quartz (SiO2) (P3221) by DFT (PBEsol) => density 2.578 g/cm³, mean distance to the nearest neighbour 1.621 Å, lattice constant a 4.958 Å, lattice constant c 5.453 Å, shortest distance from Si to another atom 1.621 Å; vs measured: density 2.65 g/cm³ (β-quartz (low-temperature form, trigonal), 293 K), a = 4.91, c = 5.394 Å (quartz)